- monoclinic W4SSe6Te (Cm), -2.25% isotropic strain within the (100) plane: r²SCAN+D3(BJ) (remark: doubtful) mean electron effective mass 0.45 electron masses
- AuSbV2O7 (C2): GGA-PBEsol (remark: doubtful) mean electron effective mass 1.81 electron masses